Compound; Space group; System; Functional; Density of states within about 0.2 eV of the Fermi level [states/eV per atom]
(010)-oriented Sc3In2Se6 surface; C2/m, no. 12; slab thickness = 17.3 Å; DFT-HSE06; 0.232
NbSn2S6; P-31m; -; r2SCAN+D3(BJ); 0.225
V4CrIr5; P4/mmm, no. 123; -; DFT-r2SCAN; 1.001
BaMgAg; -; (001)-oriented film, ≈9-Å-thick layer with the outermost Ba substituted by Ca, indices in the ordered crystal's lattice basis; DFT-r2SCAN; 0.635